Computed values

PBEsol predicts that a Ge atom occupying a Sb lattice site (Ge_Sb) in Ti5CuSb3 in P6_3/mcm (1 in every 12 substituted) has a substitution energy E_sub of -0.2 eV.
BEEF-vdW predicts that a Ni atom occupying a Sb lattice site (Ni_Sb) in rhombohedral antimony telluride in R-3m (1 in every 14 substituted) (remark: doubtful: it includes the strain energy of another functional's geometry) has a substitution energy E_sub of 0.9 eV.
r²SCAN gives an Al atom occupying an In lattice site (Al_In) in YCo2In in Pmma (1 in every 8 substituted) a substitution energy E_sub of 0.0 eV.
LDA predicts that a Br atom occupying a Si lattice site (Br_Si) in FeSi-type ruthenium monosilicide (1 in every 16 substituted) (remark: doubtful: it includes the strain energy of another functional's geometry) has a substitution energy E_sub of 4.3 eV.